Simulation summary

1. PdHF6 in C2/m: DFT-r2SCAN D(E) averaged from about 0.4 eV below to about 0.4 eV above EF 0.646 states/eV per atom
2. Hf7TiC8 in No. 123, P_C (site 1 of 4), 1/16 substitution: DFT-r2SCAN substitution energy 0.77 eV
3. Nb6Mo5Rh in No. 12, Rh_Mo[0] (site 2 of 3), 24-atom supercell: HSEsol D(E) averaged from about 0.4 eV below to about 0.4 eV above EF 0.395 states/eV per atom
4. CsBaIrH6 in No. 216, (110) face, 5.8-Å-thick slab: DFT-HSE06 height difference between the highest and lowest nuclei in the film 4.694 Å, minimum atomic pair distance r_min 1.660 Å
5. ScIn2N3 in P3m1, (11-20) surface, 3.5 Å film: DFT-HSE06 computed direct gap Eg,dir 2.250 eV
6. MgZn2N2 in P-3m1: r2SCAN+D3(BJ) heat of formation -0.37 eV/atom
7. Hf5Si3 in P-31m, Ba substituting for Hf (15-fold site), 1 in 30: DFT-r2SCAN substitution energy 3.98 eV
8. BaMn2PAs in No. 107, (100) face, 3.8-Å-thick slab: DFT-PBEsol WF 4.09 eV
9. LaYBiTe in No. 160, (11-20) face, 9.0-Å-thick slab: DFT-HSE06 WF 3.20 eV
10. Ta2MoN3 in No. 187, (11-20) face, 7.3-Å-thick slab: DFT-PBEsol WF 4.49 eV
11. Sr3Fe2GaO9 in No. 164: MS0 (remark: doubtful: the run may have ended in a false, metastable or unconverged electronic or spin state) D(E) averaged from about 0.4 eV below to about 0.4 eV above EF 0.257 states/eV per atom, spin polarization near EF -47.36 %, maximum spin magnetic moment on a single atom 2.274 Bohr magnetons
12. Ti2Co, thin film exposing the (001) face, approx. thickness: 10 Å, orientation: {100} (parent cubic basis), substitution: V for outermost Ti: PBEsol+SOC WF 3.77 eV